DFT results

With HISS, we obtain for interstitial N (N_i) in m-zirconium oxide (N↑ − N↓ equivalent to 0 μB at q = +1 and 1 μB at q = 0, higher-lying local minimum at q = +1) (remark: a lower electronic state was found; one charge is never the lowest (negative U); the host also self-traps holes; such values missed their lab check) a vertical emission energy for radiative capture of a hole by the defect in charge state 0 of 0.64 eV.
Calculations on the C–Sc complex (C_O–Sc_Hf) in ferroelectric orthorhombic hafnium dioxide (charge +3, at a 3-fold site of O, C1 symmetry, local vibrational mode: the 2nd highest of 3, an asymmetric O-C-O stretch) with r2SCAN (remark: its lab check passed, but had no case like this) yield a harmonic frequency ω of 1165 cm-1, an ω_harm (¹²C → ¹³C at the defect's C) of 1136 cm-1 and a harmonic frequency ω with an O atom 1.33 Å away from the defect's C labeled as ¹⁸O instead of ¹⁶O of 1149 cm-1.
With r2SCAN, we obtain for an O atom (bonded to 2 In and 1 Ga; 3.99 Å from the defect) at interstitial H (charge +1; as a hydroxyl; nearest metals Ga at 2.4 Å, Zn at 2.6 Å, In at 2.7 Å, Ga at 3.2 Å and Zn at 3.3 Å) in amorphous InGaZnO4 of low density (4.75 g/cm³) (remark: such values missed their lab check; a learned potential made the glass; includes a lasting rearrangement of the glass) a C_Q (e²qQ/h) of ¹⁷O of 6.40 MHz and an asymmetry ηQ of the quadrupole coupling tensor of 0.21.
With HISS, we obtain for a Cu substitutional on Mg (Cu_Mg) in magnesia in Fm-3m (μ_tot(q = +1) = 2 μB, μ_tot(q = 0) = 1 μB) a total mass-weighted distortion ΔQ (+1/0) of 1.35 amu^½ Å and a maximum atomic displacement between charge states +1 and 0 of 0.17 Å.